Simulation summary

Formula	Space group	Case	Theory	Remark	Result
Fe1 Li1 O4 Si1	Pc	-	r²SCAN+U and HSE06	-	high-frequency dielectric constant ε_∞ 2.98; ionic contribution to the dielectric constant 3.04; n 1.73; birefringence magnitude 0.180; normal-incidence reflectance below the band gap 0.071; high-frequency polarizability α_∞ 7.87 Å³ per formula unit
Au2 Ba1 F8	I4̄	-	DFT (r2SCAN)	-	mean vibrational wavenumber of the Ba sublattice 92 1/cm; mean vibrational wavenumber of the Au sublattice 140 1/cm; mean vibrational wavenumber of the F sublattice 301 1/cm
rubidium guanidinate (CH₄N₃Rb)	Pnma	hole transport	r²SCAN + SOC	-	S at carrier concentration 1e+18 cm⁻³ and T = 300 K 623 uV/K; S at carrier concentration 1e+19 cm⁻³ and T = 300 K 426 uV/K; S at carrier concentration 1e+20 cm⁻³ and T = 300 K 234 uV/K; S at carrier concentration 1e+21 cm⁻³ and T = 300 K 84 uV/K
AgInGeTe4	I-4	-	r²SCAN+rVV10	-	mean vibrational wavenumber of the Ag sublattice 78 1/cm; mean vibrational wavenumber of the In sublattice 113 1/cm; mean vibrational wavenumber of the Ge sublattice 180 1/cm; mean vibrational wavenumber of the Te sublattice 103 1/cm
Eu1 Ru2 Si2	I4/mmm	-	DFT (r2SCAN)	-	phonon free energy at 50 K 42 meV/atom; phonon free energy at 100 K 39 meV/atom; phonon free energy at 200 K 25 meV/atom; phonon free energy at 298 K 0.0 meV/atom; phonon free energy at 600 K -115 meV/atom; phonon free energy at 1000 K -327 meV/atom
ordered Hg₀.₅Zn₀.₅Te	Cm	300 K	r²SCAN+rVV10	-	κ_ph ∥ a 0.82 W/(m·K); κ_lat (b axis) 1.3 W/(m·K); κ_lat (c axis) 0.91 W/(m·K)
Cd1 Cu2 S1 Se3 Sn1	Cm	conduction electrons	HSE06 + SOC	-	maximum PF/τ at room temperature 1.2 ×10¹⁰ W/(m K² s); maximum PF/τ at 600 K 3.3 ×10¹⁰ W/(m K² s); maximum PF/τ at 900 K 8.2 ×10¹⁰ W/(m K² s)
AgCuAl2O4	P-6m2	at 600 K	DFT (r2SCAN)	-	phonon thermal conductivity (κ_ph) 17 W/(m·K); κ_lat without phonon-isotope scattering 17 W/(m·K); lattice thermal conductivity of a polycrystal with 100 nm grains 13 W/(m·K); lattice component of thermal diffusivity 4.8 mm²/s; C_V/V 3.61 MJ/(m³ K); heat-capacity-weighted anharmonic phonon linewidth as a percentage of frequency 2.8
wurtzite-derived zinc silicon nitride	-	-	DFT (r2SCAN)	-	phonon free energy at 50 K 93 meV/atom; phonon free energy at 100 K 92 meV/atom; phonon free energy at 200 K 87 meV/atom; phonon free energy at 298 K 76 meV/atom; phonon free energy at 600 K 11 meV/atom; phonon free energy at 1000 K -125 meV/atom
Ag1 Ga1 Mg2 S4	I4̄2m	hole transport	HSE06 + SOC	-	S at carrier concentration 1e+18 cm⁻³ and T = 600 K 808 uV/K; S at carrier concentration 1e+19 cm⁻³ and T = 600 K 610 uV/K; S at carrier concentration 1e+20 cm⁻³ and T = 600 K 412 uV/K; S at carrier concentration 1e+21 cm⁻³ and T = 600 K 216 uV/K
alpha-sodium disulfide	-	-	HSE06 + SOC	-	intrinsic thermopower at 900 K with a scattering rate proportional to the density of states -894 uV/K
Cr1 Cu2 Se4	I4̄2m	-	r²SCAN+rVV10	-	average on-site harmonic force constant for copper 115 N/m; average on-site harmonic force constant for chromium 340 N/m; average on-site harmonic force constant for selenium 149 N/m
neodymium disulfide (NdS₂)	P2₁/c	-	DFT (r2SCAN)	-	average LO phonon energy 31 meV
O11 Sn4 Sr4	P1	-	DFT (r2SCAN)	without LO-TO splitting	highest optical phonon frequency at Γ 736 1/cm
Co1 N2 O1 Sr3	P4/mmm	600 K	DFT (r2SCAN)	-	median MFP of heat-carrying phonons 11 nm; v_median of heat-carrying phonons 2.8 km s⁻¹; median lifetime of heat-carrying phonons 3.5 ps
alpha-LiNH2	I-4	-	DFT (r2SCAN)	-	maximum e_33 over all directions 0.09 C m⁻²; highest longitudinal piezoelectric charge constant d 3.2 pC/N; max. shear d coefficient 10.9 pC/N; abs(d_h) 0.0 pC/N; longitudinal piezoelectric g constant maximised over direction 55.8 mV m/N; maximum piezoelectric coupling k² for the thickness mode 0.3 %